the aqueous cleavage of the Si-H bond of Si(OH)3-H by F⁻ with NH4⁺ (3 further explicit waters, etchant at 1 mol/L, its parts already together, associative path) was studied in PBE0-D3(BJ)/SMD//B3LYP-D4 (remark: this method missed its lab check; the change with temperature is unreliable), where its per-bond log10 TST rate (rate in s⁻¹) for 1 M preassociated etchant at T = 80 °C equals 1.1.
the oxidative reaction of CH3C(O)OOH with the Si–Si linkage of the silicon model cluster Si(OH)3–SiH2OH in aqueous medium (1 M etchant, +3 explicit H2O, multi-step oxidation) was studied in ωB97M-V/C-PCM//B3LYP-D4 (remark: this method missed its lab check; the change with temperature is unreliable; a lower path may exist), where its log10 k (Eyring, per bond, k in s⁻¹, 80 °C, 1 M etchant) equals -3.4.
the reaction of aqueous OH⁻ with Si(SiH3)3-Cl (a cluster model of Si after halogen etching) that breaks the Si-Cl bond (2 additional explicit water molecules, 1 M etchant, direct pathway without adduct formation) was studied in PBE0-D3(BJ)/SMD//B3LYP-D4 (remark: this method missed its lab check; the change with temperature is unreliable; rough, as its top isn't a saddle), where its log10 k (Eyring, per bond, k in s⁻¹, 80 °C, 1 M etchant) equals 5.9.
the aqueous oxidation of the Si-H bond of SiH2(CH3)-H (a cluster model of hydrogen-rich SiC or SiCO) by H2O2 (3 extra explicit waters, c(etchant) = 1 mol/L, oxidation in one step) was studied in ωB97M-V/C-PCM//B3LYP-D4 (remark: this method missed its lab check; the change with temperature is unreliable), where its log10 k (Eyring, per bond, k in s⁻¹, 80 °C, 1 M etchant) equals -10.1.
Within LC-ωPBE-D3(BJ)/SMD//B3LYP-D4, the cluster-model (Si10, H-capped, (100)-like) edge Si(OH)2-Si bond under oxidation by H2O2 with HCl in aqueous solution (extra explicit H2O: 3, etchant: 1 M and preassociated, oxidation: multistep) (remark: this method missed its lab check; the change with temperature is unreliable) is found to have a per-bond log10 TST rate (rate in s⁻¹) for 1 M preassociated etchant at T = 80 °C of -5.9.
Within LC-ωPBE-D3(BJ)/SMD//B3LYP-D4, the aqueous-phase reaction of OH⁻ with Si(SiH3)2(OH)-SiH3 (Si cluster model) that breaks the Si-Si bond (2 additional explicit water molecules, 1 M etchant, associative mechanism) (remark: this method missed its lab check; the change with temperature is unreliable) is found to have a log10 k (Eyring, per bond, k in s⁻¹, 80 °C, 1 M etchant) of 3.8.
the aqueous cleavage of the Ge-Ge bond of Ge(OH)2-Ge on an edge of a ten-atom cage cut from germanium and capped with H, as on a (100) face (a cluster model of germanium) by water (in neat water with 3 additional explicit waters, direct route without adduct formation) was studied in LC-ωPBE-D3(BJ)/SMD//B3LYP-D4 (remark: this method missed its lab check; the change with temperature is unreliable; rough, as its top isn't a saddle; ωB97M-V's barriers for Ge and SiGe are far above those from measured etch rates), where its log10 of the Eyring rate constant per bond (s⁻¹) in pure water at 80 °C equals -11.3 and its log10 of the Eyring rate constant per bond (s⁻¹) in pure water at 160 °C equals -8.4.
Within PBE0-D3(BJ)/SMD//B3LYP-D4, aqueous Zr–N bond cleavage by H2O2 (O–O bond intact) in the ZrF3-NH2 cluster model of an oxidized zirconium nitride surface (3 extra explicit H2O, [etchant] = 1 M, incoming ligand coordinates to the metal first) (remark: this method missed its lab check; the change with temperature is unreliable; the metal has fewer neighbors than in many solids, so may react far more easily than its film; the metal may hold too few waters; ωB97M-V's barriers on metals are below measured ones) is found to have a log10 k (Eyring, per bond, k in s⁻¹, 80 °C, 1 M etchant) of 4.4.
the aqueous oxidation of the Si-C bond in Si(OH)F2-CH2SiH3, a cluster model of SiC or SiCO, by H2SO5 (extra explicit H2O: 3, etchant: 1 M and preassociated, oxidation: multistep) was studied in ωB97M-V/C-PCM//B3LYP-D4 (remark: this method missed its lab check; the change with temperature is unreliable; probably too high, as this functional overestimates saddles with a long O-O bond), where its per-bond log10 TST rate (rate in s⁻¹) for 1 M preassociated etchant at T = 80 °C equals -8.0 and its per-bond log10 TST rate (rate in s⁻¹) for 1 M preassociated etchant at T = 130 °C equals -6.5.
HCl-mediated Al–Sb bond scission in the AlSb model cluster Al(OH)2(H2O)-SbH2 in water (via initial addition of the incoming ligand to the metal, 1 M etchant as a preformed complex, 3 added explicit waters) was studied in ωB97M-V/C-PCM//B3LYP-D4 (remark: this method missed its lab check; the change with temperature is unreliable; the metal has fewer neighbors than in many solids, so may react far more easily than its film; the metal may hold too few waters; ωB97M-V's barriers on metals are below measured ones), where its per-bond log10 TST rate (rate in s⁻¹) for 1 M preassociated etchant at T = 80 °C equals 8.2.
peroxyacetic acid oxidation of the Ge-Ge bond in GeH(SiH3)2-GeH3, a cluster model of SiGe, in water (3 extra explicit waters, c(etchant) = 1 mol/L, oxidation in one step) was studied in LC-ωPBE-D3(BJ)/SMD//B3LYP-D4 (remark: this method missed its lab check; the change with temperature is unreliable; B3LYP-D4 and ωB97M-V disagree, so the saddle may be misplaced; ωB97M-V's barriers for Ge and SiGe are far above those from measured etch rates), where its log10 k (Eyring, per bond, k in s⁻¹, 80 °C, 1 M etchant) equals -14.8.
the aqueous-phase hydrolysis of the Ge-S linkage by water in the GeH2(OH)-SGeH3 cluster representing GeS2 (associative mechanism, in pure water, 3 extra water molecules treated explicitly) was studied in ωB97M-V/SMD//B3LYP-D4 (remark: this method missed its lab check; the change with temperature is unreliable; rough, as its top isn't a saddle), where its log10 of the Eyring rate constant per bond (s⁻¹) in pure water at 80 °C equals -2.3 and its log10 of the Eyring rate constant per bond (s⁻¹) in pure water at 160 °C equals -1.1.
Within LC-ωPBE-D3(BJ)/SMD//B3LYP-D4, wet-etch cleavage of the Si–P bond of Si(OH)3–PH2 (Si:P cluster model) by OH⁻(aq) (3 additional explicit water molecules, 1 M etchant, associative mechanism) (remark: this method missed its lab check; the change with temperature is unreliable) is found to have a log10 k (Eyring, per bond, k in s⁻¹, 80 °C, 1 M etchant) of 4.3.
the aqueous-phase hydrolysis of the Ge-Si linkage by water in the GeH2(SiH3)-SiH3 cluster representing SiGe (in neat water with 6 additional explicit waters, direct route without adduct formation) was studied in ωB97M-V/C-PCM//B3LYP-D4 (remark: this method missed its lab check; the change with temperature is unreliable; rough, as its top isn't a saddle; ωB97M-V's barriers for Ge and SiGe are far above those from measured etch rates), where its log10 of the Eyring rate constant per bond (s⁻¹) in pure water at 80 °C equals -18.8 and its log10 of the Eyring rate constant per bond (s⁻¹) in pure water at 160 °C equals -14.6.
Within PBE0-D3(BJ)/SMD//B3LYP-D4, the oxidation of the Ge–Ge bond in the Ge model cluster Ge(GeH3)(OH)2-GeH3 by aqueous Br2 (3 extra explicit waters, c(etchant) = 1 mol/L, oxidation in one step) (remark: this method missed its lab check; the change with temperature is unreliable; ωB97M-V's barriers for Ge and SiGe are far above those from measured etch rates) is found to have a log10 k (Eyring, per bond, k in s⁻¹, 80 °C, 1 M etchant) of 3.2.
Within PBE0-D3(BJ)/SMD//B3LYP-D4, the SiF3-SiH(SiH3)2 + HO2⁻ reaction in water (Si–Si bond oxidation, silicon cluster model) (1 M etchant, +3 explicit H2O, multi-step oxidation) (remark: this method missed its lab check; the change with temperature is unreliable; another path, with a much lower barrier, may be taken instead) is found to have a log10 k (Eyring, per bond, k in s⁻¹, 80 °C, 1 M etchant) of 7.6.
borosilicate glass B-O scission by OH⁻ (aqueous, cluster model B(OH)2-OSi(OH)3) (4 additional explicit water molecules, 1 M etchant, associative mechanism) was studied in LC-ωPBE-D3(BJ)/SMD//B3LYP-D4 (remark: this method missed its lab check; the change with temperature is unreliable), where its log10 k (Eyring, per bond, k in s⁻¹, 80 °C, 1 M etchant) equals 6.3.
the aqueous cleavage of the Si-N bond of Si(OH)3-N(CH3)SiH3 (a cluster model of SiCN) by HF (3 further explicit waters, etchant at 1 mol/L, associative path) was studied in LC-ωPBE-D3(BJ)/SMD//B3LYP-D4 (remark: this method missed its lab check; the change with temperature is unreliable; ωB97M-V's Si-N barriers are far below those from measured etch rates), where its log10 k (Eyring, per bond, k in s⁻¹, 80 °C, 1 M etchant) equals 5.3.
the aqueous oxidation of the Si-Si bond of Si(OH)3-Si(GeH3)3 (a cluster model of SiGe) by peracetic acid (3 further explicit waters, etchant at 1 mol/L, multistep oxidation) was studied in r²SCAN-D4/SMD//B3LYP-D4 (remark: this method missed its lab check; the change with temperature is unreliable), where its log10 k (Eyring, per bond, k in s⁻¹, 80 °C, 1 M etchant) equals 1.9.
the aqueous-phase reaction of HF2⁻ with Si(OH)3-Si(SiH3)3 (Si cluster model) that breaks the Si-Si bond (3 additional explicit water molecules, 1 M etchant, associative mechanism) was studied in r²SCAN-D4/SMD//B3LYP-D4 (remark: this method missed its lab check; the change with temperature is unreliable), where its log10 k (Eyring, per bond, k in s⁻¹, 80 °C, 1 M etchant) equals 5.0.
H3PO4 attack on the Si-O bond of the cluster Si(OH)3-OCH3 representing deposited SiO2, aqueous phase (3 additional explicit water molecules, 1 M etchant, associative mechanism) was studied in PBE0-D3(BJ)/SMD//B3LYP-D4 (remark: this method missed its lab check; the change with temperature is unreliable), where its log10 k (Eyring, per bond, k in s⁻¹, 80 °C, 1 M etchant) equals 1.8 and its log10 k (Eyring, per bond, k in s⁻¹, 160 °C, 1 M etchant) equals 1.8.
the aqueous cleavage of the Si-N bond of Si(OH)3-NHSi(OH)3 (a cluster model of silicon nitride) by HF2⁻ with NH4⁺ (3 further explicit waters, etchant at 1 mol/L, its parts already together, associative path) was studied in ωB97M-V/C-PCM//B3LYP-D4 (remark: this method missed its lab check; the change with temperature is unreliable; ωB97M-V's Si-N barriers are far below those from measured etch rates), where its per-bond log10 TST rate (rate in s⁻¹) for 1 M preassociated etchant at T = 80 °C equals 2.5.
Within PBE0-D3(BJ)/SMD//B3LYP-D4, the oxidative reaction of CH3C(O)OOH with the Si–Si linkage of the silicon model cluster SiF3–SiH(SiH3)2 in aqueous medium (1 M etchant, +3 explicit H2O, multi-step oxidation) (remark: this method missed its lab check; the change with temperature is unreliable) is found to have a log10 k (Eyring, per bond, k in s⁻¹, 80 °C, 1 M etchant) of 5.4.
Within r²SCAN-D4/SMD//B3LYP-D4, the aqueous-phase hydrolysis of the Sc-N linkage by water in the Sc(OH)F(H2O)-NHSc(OH)2(H2O) cluster representing ScN (hydrolysis in pure water, 3 additional explicit water molecules) (remark: this method missed its lab check; the change with temperature is unreliable; the metal has fewer neighbors than in many solids, so may react far more easily than its film; the metal may hold too few waters; ωB97M-V's barriers on metals are below measured ones; forms with a further bridge, which can be much lower, were left out) is found to have a log10 of the Eyring rate constant per bond (s⁻¹) in pure water at 80 °C of 6.2 and a log10 of the Eyring rate constant per bond (s⁻¹) in pure water at 160 °C of 6.7.